First-principles data

crystal & symmetry & system & functional & remark & result \\
\hline
Zr2Hf3CN4 & No. 139 & (1 1 0) surface plane, 6.8 Å thin film & HSE06 & doubtful: it includes the strain energy of another functional's geometry & surface energy σ 1.55 J/m2 \\
SrGeN2 & No. 122 & (1 1 0) surface plane, 8.0 Å thin film & r2SCAN & - & conduction band minimum below the vacuum level 2.04 eV \\